DFT results

AgSb₃ (R3̄m)
functional: r²SCAN+rVV10
magnetic moment: 0.00 μB/atom

ZnP₂ (Imm2)
functional: r²SCAN
magnetic moment: 0.00 μB/atom

YIn₇N₈ (Cm)
functional: r²SCAN
magnetic moment: 0.00 μB/atom

Zr₆CoAl₂ (P6̄2m)
functional: r²SCAN
remark: the magnetic order is undecided
magnetic moment: 0.14 μB/atom

SbAsTeSe₂ (R3m)
functional: r²SCAN+D4
magnetic moment: 0.00 μB/atom

murdochite-type Mg₆MnO₈
functional: r²SCAN
magnetic moment: 0.00 μB/atom

Zn₃(BO₃)₂ (P1̄)
functional: r²SCAN
magnetic moment: 0.00 μB/atom

BiScSe₃ (R3m)
functional: rev-vdW-DF2
magnetic moment: 0.00 μB/atom

KCuZrS₃ (Cmcm)
functional: r²SCAN+rVV10
magnetic moment: 0.00 μB/atom

Ag₁₆Al₁₅AsTe₈Se₂₄ (P1)
functional: r²SCAN
magnetic moment: 0.00 μB/atom

Y2Al3Si (R-3m)
functional: r²SCAN
magnetic moment: 0.00 μB/atom

TiNb31N32 (Pm-3m)
functional: r²SCAN
magnetic moment: 0.00 μB/atom

La₂ScSi₂ (P4/mbm)
functional: r²SCAN+rVV10
magnetic moment: 0.08 μB/atom

CdMnI4 (C2/m)
functional: r²SCAN+U+rVV10
magnetic moment: 0.00 μB/atom

CuSbS₃ (P2₁/c)
functional: HSE06
magnetic moment: 0.00 μB/atom

Pr₂Pt₅Cu₅ (Pmmm)
functional: r²SCAN
remark: 4f moments left out
magnetic moment: 0.00 μB/atom

Ca₈La₈MnFe₈Sn₇O₄₈ (P1)
functional: r²SCAN+U
magnetic moment: 0.00 μB/atom

Ca₃TiO₅ (I4/mcm)
functional: r²SCAN+rVV10
magnetic moment: 0.00 μB/atom

PrOS (Cmce)
functional: r²SCAN
remark: 4f moments left out
magnetic moment: 0.00 μB/atom

UNi₄Pt (F4̄3m)
functional: r²SCAN
magnetic moment: 0.03 μB/atom

CaLa₂B₁₀O₁₉ (C2)
functional: r²SCAN
magnetic moment: 0.00 μB/atom

NdTa₃O₉ (P2₁/m)
functional: r²SCAN
remark: 4f moments left out
magnetic moment: 0.00 μB/atom

Hf₂Os₃Al (R3̄m)
functional: r²SCAN
magnetic moment: 0.24 μB/atom

Sr₂Cd₂Bi₃ (C2/m)
functional: r²SCAN+rVV10
magnetic moment: 0.00 μB/atom